Computed values

Tl3NbSe4 (No. 217)
functional: Pollmann-Büttner model on r2SCAN+rVV10, with the ions' screening
E_b (direct exciton, electronic + ionic screening): 0.0546 eV
direct exciton radius a_X (lattice polarisation included): 9.6 Å

wolframite-type ScTaO4
functional: Pollmann-Büttner model on r2SCAN+rVV10, with the ions' screening
E_b (direct exciton, electronic + ionic screening): 0.1635 eV
direct exciton radius a_X (lattice polarisation included): 3.3 Å